Crystal  Space group  Theory  Mean distance from Cd to its 4 nearest neighbours [Å]
Zn3CdSSe2Te  P1  PBEsol  2.634
CdHgSe2  Cm  r²SCAN  2.656